DFT results

r2SCAN on r2SCAN+rVV10 geometries gives a Cl atom (bonded to B) of intact adsorbed BCl3 on pristine am-InGaZnO<sub>4</sub> surface (surface coverage 0.86 nm⁻²) (remark: one small patch, and a learned potential made the glass; partly dissociated, with a bond stretched by over 18%; at best metastable, as a reacted form is lower) a Bader charge of Cl (ground state) of -0.71 e, a Bader charge of Cl (with the core hole, counting its charge) of 0.06 e and an adsorbate's gain of Bader electrons with the core hole (which overstates the charge transfer) of 0.16. r²SCAN predicts that Cl migration by the interstitial mechanism in CoAl (Pm-3m) (at the highest saddle for diffusion in three dimensions, Cl next to 2 Co and 3 Al) (remark: run without spin, though r2SCAN would give the crystal moments) has a Bader charge of Cl of -1.29 e and a Bader volume of Cl of 14.4 Å³.